{"compound": "Cs2U2O6BrCl", "space_group": "Pm", "method": "HLE17", "remark": "doubtful", "directional harmonic mean hole mass ⟨1/mh*⟩⁻¹ [m0]": 2.556}
{"compound": "(010) MgSbSe2I surface", "space_group": "C2/m, No. 12", "system": "thickness t = 4.0 Å", "method": "HSE06 hybrid DFT", "calculated bandgap [eV]": 2.92}
{"compound": "Pt3PdNi4", "space_group": "P4mm, No. 99", "method": "DFT-LDA", "DOS within ~0.4 eV of EF [states/eV per atom]": 1.532, "spin polarization P close to the Fermi level [%]": -35.88, "maximum spin magnetic moment on a single atom [μ_B]": 0.754}
{"compound": "ZrTi2Al5", "space_group": "C2/m", "system": "neutral Al-on-Ti antisite, 32-atom cell, from the pure elements", "method": "r2SCAN+SOC", "remark": "doubtful: it includes the strain energy of another functional's geometry", "formation enthalpy [eV]": 0.40}
{"compound": "(010) Sc2TiRu3Si3 surface", "space_group": "Amm2, No. 38", "system": "thickness t = 17.4 Å", "method": "HSE06 hybrid DFT", "DOS within ~0.2 eV of EF [states/eV per atom]": 0.334}
{"compound": "RuPt5", "space_group": "P4/mmm, No. 123", "method": "PET-OMAD-S (machine-learned potential)", "atomic volume [Å³ per atom]": 14.7}
{"compound": "HfIrGe", "space_group": "P63mc, No. 186", "system": "neutral hafnium vacancy (VHf), 36-atom supercell", "method": "HSE06 hybrid DFT", "DOS within ~0.4 eV of EF [states/eV per atom]": 0.462}
{"compound": "ordered Sn0.375Ge0.5625Si0.0625", "space_group": "Cm, No. 8", "system": "neutral germanium interstitial (Ge_i), 32-atom supercell", "method": "r2SCAN meta-GGA", "DOS within ~0.4 eV of EF [states/eV per atom]": 0.255}
{"compound": "Ta5Mo3", "space_group": "Pmm2, No. 25", "system": "neutral tantalum antisite on the molybdenum site (TaMo) (next to 4 Mo and 4 Ta), 32-atom supercell, Mo-rich conditions", "method": "r2SCAN+SOC", "remark": "doubtful: it includes the strain energy of another functional's geometry", "formation enthalpy [eV]": 0.37}
{"compound": "(100) Pd3Se2 surface", "space_group": "Cmcm, No. 63", "system": "thickness t = 5.4 Å", "method": "HSE06 hybrid DFT", "calculated bandgap [eV]": 0.00}
{"compound": "L12 NbRu3", "space_group": "Pm-3m", "system": "Pb substituting for Ru, 1 in 24", "method": "GGA-PBEsol", "DOS within ~0.4 eV of EF [states/eV per atom]": 1.014}
{"compound": "Zr2Ta3Si4", "space_group": "P21/c, No. 14", "method": "HSE12s", "DOS within ~0.4 eV of EF [states/eV per atom]": 0.283}
{"compound": "ordered Hf0.5Ti0.5TaSi", "space_group": "Fmm2, No. 42", "method": "AM05", "DOS within ~0.4 eV of EF [states/eV per atom]": 0.541}
{"compound": "Rh5AuIn4", "space_group": "P4/mmm, No. 123", "system": "neutral rhodium antisite on the gold site (RhAu), 40-site supercell, all Δμ = 0 relative to the elemental phases", "method": "r2SCAN+SOC", "remark": "doubtful: it includes the strain energy of another functional's geometry", "formation enthalpy [eV]": 0.85}
{"compound": "(100) ordered Ta3W0.5Mo0.5 surface", "space_group": "I4/mmm, No. 139", "system": "thickness t = 4.6 Å", "method": "EAM (force field)", "γ_surf [J m-2]": 2.04}
{"compound": "(10-10) Sc2GeN surface", "space_group": "P63/mmc, No. 194", "system": "thickness t = 13.9 Å", "method": "HSE06 hybrid DFT", "remark": "doubtful: the cell's symmetry or starting geometry may have kept it from a lower structure", "E_vac − EF [eV]": 3.57}